In3BN4 [P63mc] by r²SCAN => calculated widest gap in the density of states around EF 0.403 eV, calculated E_gap (HOMO-LUMO) 0.403 eV